DFT results

polar orthorhombic (Pca21) Hf0.5Zr0.5O2 with Ca on 3.12% of the cation sites and compensating vacancies on 1.56% of the O sites, (111) film at -3% biaxial strain, one quasi-random Zr16Hf15CaO63 cell, uniform polarization reversal through the tetragonal structure; r²SCAN+rVV10; mean displacement of the anion sublattice relative to the cation sublattice 0.543 Å; average effective charge carried by an anion during switching -1.98 e
wurtzite AlN doped with 16.7% Yb on the cation sites, stress-free, one Al₄₀Yb₈N₄₈ SQS, homogeneous ferroelectric reversal along the path through the layered-hexagonal nonpolar reference; r²SCAN+rVV10; mean displacement of the anion sublattice relative to the cation sublattice 1.142 Å; average effective charge carried by an anion during switching -2.99 e
polar orthorhombic Hf₀.₅Zr₀.₅O₂ whose cation sites are 6.25% La and 3.12% Ti, with 1.56% of the O sites vacant to compensate, stress-free, single Zr₁₅Hf₁₄La₂TiO₆₃ special quasirandom structure, collective polarization reversal through the Pbcm intermediate with oxygen crossing the cation planes; r²SCAN+rVV10; mean displacement of the anion sublattice relative to the cation sublattice 0.707 Å; average effective charge carried by an anion during switching -2.03 e
polar o-ZrO₂ with 25% of the cations replaced by Sn, zero stress, single Zr₂₄Sn₈O₆₄ SQS cell, homogeneous polarization switching with polar and spacer layers interchanged; r²SCAN+rVV10; mean displacement of the anion sublattice relative to the cation sublattice 0.417 Å; average effective charge carried by an anion during switching -1.89 e